HfZr<sub>2</sub>TiO<sub>8</sub> (I-42m) (-3% equibiaxial strain in (110), other strain components zero) was studied in PBEsol, where its lowest optical phonon frequency at Γ (imaginary shown as negative) equals 95.13 1/cm.
ordered CdS<sub>0.5</sub>Se<sub>0.5</sub> (P4/mmm) (ε_[001] = +0.8%, uniaxial) was studied in PBEsol+D3, where its lowest optical phonon frequency at Γ (imaginary shown as negative) equals 44.76 1/cm.
CsCaHfNbO6 (F-43m) was studied in PBEsol, where its lowest optical phonon frequency at Γ (imaginary shown as negative) equals -150.4 1/cm.
NbWSi (P-62m) was studied in PBEsol, where its lowest optical phonon frequency at Γ (imaginary shown as negative) equals 119.0 1/cm.
Within revTPSS, InB<sub>3</sub>P<sub>4</sub> (P-43m) is found to have a lowest optical phonon frequency at Γ (imaginary shown as negative) of 118.8 1/cm.
Within r²SCAN, ordered Hf<sub>0.5</sub>Ti<sub>0.5</sub>N (P4/mmm) (+1.6% [110] uniaxial strain, lateral dimensions fixed) is found to have a lowest optical phonon frequency at Γ (imaginary shown as negative) of 197.1 1/cm.
ordered Hf<sub>0.5</sub>Zr<sub>0.5</sub>S<sub>2</sub> (P-3m1) (+4.5% equibiaxial strain in (0001), other strain components zero) was studied in SevenNet-l3i5+D3(BJ) (machine-learned potential), where its lowest optical phonon frequency at Γ (imaginary shown as negative) equals 19.57 1/cm.
TiS<sub>2</sub> (P-3m1) was studied in optB88-vdW, where its lowest optical phonon frequency at Γ (imaginary shown as negative) equals 127.6 1/cm.
TlGaSSe (P-6m2) was studied in LDA, where its lowest optical phonon frequency at Γ (imaginary shown as negative) equals 15.92 1/cm.
Within r²SCAN, PtNiSi<sub>2</sub> (Pmc2<sub>1</sub>) (at 15 GPa) is found to have a lowest optical phonon frequency at Γ (imaginary shown as negative) of 91.58 1/cm.
MgHgAl<sub>4</sub>O<sub>8</sub> (F-43m) was studied in PBEsol, where its lowest optical phonon frequency at Γ (imaginary shown as negative) equals 118.5 1/cm, its mean clamped-ion dielectric constant equals 3.735, its static refractive index n(0) averaged over directions equals 1.933 and its Δn (n<sub>e</sub> − n<sub>o</sub>) equals 0.000.
TiTaCu<sub>2</sub> (Fm-3m) was studied in EAM (force field), where its lowest optical phonon frequency at Γ (imaginary shown as negative) equals 171.3 1/cm.